Simulation summary

According to LDA, rhombohedral ordered In0.75Al0.25As [R-3m] (remark: doubtful: it includes the strain energy of another functional's geometry) has a formation energy of -0.13 eV/atom. According to SevenNet-l3i5 (machine-learned potential), orthorhombic Zr-Cr-Mn-Co compound Zr2CrMnCo2 [Cmcm] has a volume of 14.3 Å³/atom. At the r2SCAN level, Sb4Ta2O11 [P-1] shows a hole mass (harmonic mean over directions) of 2.415 m_e. According to r²SCAN+rVV10, trigonal V4TiSSe9 [P3m1] (remark: doubtful) has a lowest optical phonon at the zone centre (negative if imaginary) of 12.18 cm⁻¹. At the SevenNet-0+D3(BJ) (machine-learned potential) level, trigonal Sr3Ga3Ge2TaO14 [P321] shows a formation energy of -2.48 eV/atom. At the MACE-MPA-0 (machine-learned potential) level, tetragonal Sc-Ru-Ga compound Sc3Ru2Ga [P4/mmm] (+2% isotropic strain within the (001) plane) shows an energy relative to the unstrained cell of 9.338 meV/atom and a mean in-plane stress, positive in tension of 4.212 GPa. At the MS-B86bl level, triclinic InSeO3F [P-1] shows an onset of strong absorption (10 per μm) of 4.648 eV, a reflectance at 589 nm of 9.909 %, a refractive index at 589 nm of 1.919, an extinction coefficient at 589 nm of 0.000, a refractive index at 193 nm of 2.072 and an extinction coefficient at 193 nm of 0.903. At the PBEsol level, tetragonal Ti-Co compound Ti3Co5 [P4/mmm] shows a density of states within about 0.2 eV of the Fermi level of 1.086 states/eV per atom, a spin polarisation near the Fermi level of -42.52 %, a shear modulus (Hill average) of 70.36 GPa, a Young's modulus (Hill average) of 187.6 GPa, an elastic constant C11 of 253.5 GPa and an elastic constant C12 of 177.6 GPa.